Computed values

[r2SCAN+SOC] Sc5In4Ga [P4/mmm], neutral Sc-on-Ga antisite, 40-atom cell: density of states within about 0.4 eV of the Fermi level = 0.847 states/eV per atom
[r2SCAN] LaRu [P6₃/mmc], neutral interstitial xenon, 32-atom cell (remark: doubtful): density of states within about 0.4 eV of the Fermi level = 0.601 states/eV per atom
[vdW-DF] ordered Hf₀.₇₅Zr₀.₂₅Se₀.₂₅Te₁.₇₅ [Cm]: density of states within about 0.4 eV of the Fermi level = 0.256 states/eV per atom
[HSE06] Ti3SnN [Cmcm], Fe substituting for Ti (15-fold site), 1 in 18 (remark: doubtful: the cells may be in different spin or electronic states, so their differences needn't come from the stated change): density of states within about 0.4 eV of the Fermi level = 0.358 states/eV per atom
[HSE06] ordered TaW₀.₅Mo₂.₅N₄ [P3m1], substitutional phosphorus on the nitrogen site (site 3 of 8), 12.5% P: density of states within about 0.4 eV of the Fermi level = 0.310 states/eV per atom
[r2SCAN+rVV10] Sc₂ZrCo₃ [P3̄m1]: density of states within about 0.4 eV of the Fermi level = 0.404 states/eV per atom, spin polarisation near the Fermi level = 33.61 %, largest spin moment on one atom = 1.193 μB
[r2SCAN] Hf₃Ti₄CN₆ [R3m], substitutional tin on the titanium site (site 3 of 4), 25% Sn: density of states within about 0.4 eV of the Fermi level = 0.287 states/eV per atom
[r2SCAN+rVV10] Sc₄Ni₂ZnGa [R3̄m]: density of states within about 0.4 eV of the Fermi level = 0.640 states/eV per atom
[optB86b-vdW] Fe3Ge [Pm-3m], Ir substituting for Ge, 1 in 8: density of states within about 0.4 eV of the Fermi level = 0.961 states/eV per atom, spin polarisation near the Fermi level = -28.98 %, net spin moment of the cell = 50.52 μB, largest spin moment on one atom = 2.166 μB
[r2SCAN] ordered Ta₀.₇₅Nb₁.₂₅CN [Cm]: density of states within about 0.4 eV of the Fermi level = 0.376 states/eV per atom
[HISS] Hf₄NbCN₄ [R3m]: density of states within about 0.4 eV of the Fermi level = 0.276 states/eV per atom
[r2SCAN+rVV10] Co₂FeSi [Fm3̄m], substitutional copper on the cobalt site, 1 in 16: density of states within about 0.4 eV of the Fermi level = 0.316 states/eV per atom, spin polarisation near the Fermi level = -12.18 %, net spin moment of the cell = 45.78 μB, largest spin moment on one atom = 3.120 μB
[SOGGA] TiCu₃S₄ [P4̄3m], substitutional chlorine on the sulfur site, 1 in 16: density of states within about 0.4 eV of the Fermi level = 0.615 states/eV per atom
[PBEsol] FeSc₂SiGe [Imm2]: density of states within about 0.4 eV of the Fermi level = 0.727 states/eV per atom, energy of mixing from FeSc2Si2 and FeSc2Ge2 in the Immm structure = 1.167 meV/atom
[r2SCAN+rVV10] CaLa₂SnN [P2/m]: density of states within about 0.4 eV of the Fermi level = 0.451 states/eV per atom
[N12] Sc2Cu3Ga [R-3m], Al substituting for Ga, 1 in 4: density of states within about 0.4 eV of the Fermi level = 0.844 states/eV per atom